We ran r2SCAN+rVV10 on hydroxylated monoclinic ZrO2(001), with 7.5 bridging OH per nm², after replacing 7.5 OH per nm² by F (1.07 nm² cell) and found that its mean Bader charge before the modification (surface Zr bonded to 2 F of the added atoms) is 2.66 e, its mean Bader charge after the modification (surface Zr bonded to 2 F of the added atoms) is 2.71 e, its mean length of the intact back bonds to O before the modification (surface Zr bonded to 2 F of the added atoms) is 2.150 Å and its mean length of the intact back bonds to O after the modification (surface Zr bonded to 2 F of the added atoms) is 2.123 Å.

We ran r2SCAN+rVV10 on fluorinated anatase TiO2(101), with 5.2 terminal F and 5.2 bridging F per nm², after adsorbing 5.2 HF per nm² (1.16 nm² cell) (remark: a rebuilt layer, which a real surface needn't reach) and found that its mean Bader charge before the modification (lifted surface Ti bonded to 1 F of the added atoms) is 2.38 e, its mean Bader charge after the modification (lifted surface Ti bonded to 1 F of the added atoms) is 2.43 e, its mean length of the intact back bonds to F, O before the modification (lifted surface Ti bonded to 1 F of the added atoms) is 1.948 Å and its mean length of the intact back bonds to F, O after the modification (lifted surface Ti bonded to 1 F of the added atoms) is 2.001 Å.

When initially bare In0.5Ga0.5As(110), after adsorbing 1.4 Cl per nm² (1.46 nm² cell) is calculated with r2SCAN+rVV10 (remark: a rebuilt layer, which a real surface needn't reach; the alloy is an ordered stand-in), the mean Bader charge before the modification (surface In bonded to 1 Cl of the added atoms) is 0.74 e, the mean Bader charge after the modification (surface In bonded to 1 Cl of the added atoms) is 0.84 e, the mean length of the intact back bonds to As before the modification (surface In bonded to 1 Cl of the added atoms) is 2.599 Å and the mean length of the intact back bonds to As after the modification (surface In bonded to 1 Cl of the added atoms) is 2.704 Å.

We ran r2SCAN+rVV10 on GaN (10-10) slab with every top Ga bonded to one OH and every top N to one H, after swapping 2.0 OH/nm² for Br (0.99 nm² cell) and found that its mean Bader charge before the modification (surface Ga bonded to 1 Br of the added atoms) is 1.75 e, its mean Bader charge after the modification (surface Ga bonded to 1 Br of the added atoms) is 1.62 e, its mean length of the intact back bonds to N before the modification (surface Ga bonded to 1 Br of the added atoms) is 1.946 Å and its mean length of the intact back bonds to N after the modification (surface Ga bonded to 1 Br of the added atoms) is 1.936 Å.

We ran r2SCAN+rVV10 on AlN(10-10), with one NH2 on each top Al and one H on each top N, after replacing 6.5 NH2 per nm² by Br (0.93 nm² cell) and found that its mean Bader charge before the modification (surface Al bonded to 1 Br of the added atoms) is 2.51 e, its mean Bader charge after the modification (surface Al bonded to 1 Br of the added atoms) is 2.47 e, its mean length of the intact back bonds to N before the modification (surface Al bonded to 1 Br of the added atoms) is 1.898 Å and its mean length of the intact back bonds to N after the modification (surface Al bonded to 1 Br of the added atoms) is 1.892 Å.

When S-covered Au(100) at a coverage of 11.9 S atoms/nm², starting from the clean surface (1.34 nm² cell) is calculated with r2SCAN+rVV10 (remark: a rebuilt layer, which a real surface needn't reach), the mean Bader charge before the modification (surface Au bonded to 1 S of the added atoms) is 0.04 e, the mean Bader charge after the modification (surface Au bonded to 1 S of the added atoms) is 0.09 e, the mean length of the intact back bonds to Au before the modification (surface Au bonded to 1 S of the added atoms) is 2.900 Å and the mean length of the intact back bonds to Au after the modification (surface Au bonded to 1 S of the added atoms) is 2.877 Å.

When reconstructed clean C54-TiSi2(001) after adsorption of 7.7 F per nm² (1.57 nm² cell) is calculated with r2SCAN+rVV10 (remark: a rebuilt layer, which a real surface needn't reach), the mean Bader charge before the modification (lifted surface Si bonded to 5 F of the added atoms) is -0.63 e and the mean Bader charge after the modification (lifted surface Si bonded to 5 F of the added atoms) is 3.40 e.

We ran r2SCAN+rVV10 on (111)-oriented bixbyite Y2O3 hydroxylated to 3.1 bridging OH per nm² and then covered with 1.0 adsorbed HCl per nm² (1.94 nm² cell) (remark: a rebuilt layer, which a real surface needn't reach) and found that its mean Bader charge before the modification (surface O bonded to 1 H of the added atoms) is -1.46 e, its mean Bader charge after the modification (surface O bonded to 1 H of the added atoms) is -1.35 e, its mean length of the intact back bonds to Y before the modification (surface O bonded to 1 H of the added atoms) is 2.211 Å and its mean length of the intact back bonds to Y after the modification (surface O bonded to 1 H of the added atoms) is 2.445 Å.